Computed values

Crystal & Case & Functional & Remark & Bond length d_F–In to the substrate before the impulse [Å] & QTAIM charge of the kicked F atom prior to the kick [e] & avg. Bader charge (bonded In neighbors, pre-kick) [e] \\
\hline
rearranged form of amorphous InGaZnO4 with OH, then modified (OH replaced by F: 1.7 per nm²) & recoil ejection of F from the surface, kick along the outward normal to the F atom, which has 1 F-In bond to the surface and lies 0.55 Å below the highest atom, 1.16 nm² cell at 0 K & r2SCAN & a learned potential made the glass & 2.02 & -0.76 & 1.99 \\